Simulation summary

* TaMoN2 (#187): r2SCAN resistivity times mean free path, ρλ (in the basal plane) 9.075 10⁻¹⁶ Ω m², resistivity times mean free path, ρλ (along c) 8.341 10⁻¹⁶ Ω m²
* alpha-Pt2Si: r2SCAN resistivity times mean free path, ρλ (in the basal plane) 17.28 10⁻¹⁶ Ω m², resistivity times mean free path, ρλ (along c) 6.435 10⁻¹⁶ Ω m²